rhombohedral Ni2PdCu3P6 (R-3, rhombohedral) by PBEsol -> calculated energy gap 0.0 eV
Cd2SSe (P-4m2), +3% biaxial strain in the (110) plane by r2SCAN -> volume per atom 27 Å³/atom
cubic ScTaAl4 (F-43m, cubic) by SCAN -> formation enthalpy -0.4 eV per atom
Ta2W4Mo (R-3m), +0.8% uniaxial strain along [0001] by PBEsol -> average DOS within approximately ±0.2 eV of the Fermi level 0.390 states/eV per atom, strain energy per atom 0.951 meV atom⁻¹, longitudinal stress in uniaxial tension (+) or compression (−) 2.221 GPa
orthorhombic Be5STe4 (Imm2, orthorhombic) by r2SCAN -> volume per atom 21 Å³/atom
Ir3Ga2Al (P4/mmm) by r2SCAN (remark: without LO-TO splitting) -> highest-frequency Γ mode without LO–TO splitting 379 cm-1
rhombohedral CdZn4Se2Te3 (R3m, rhombohedral) by r2SCAN -> formation enthalpy -0.6 eV per atom
trigonal ruthenium sesquisilicide (Ru2Si3) (P-3m1, trigonal) by PBEsol -> calculated energy gap 0.0 eV [experimental value: Ru2Si3 (low-temperature, Pbcn): band gap = 0.7 eV (thermal gap, approximate)]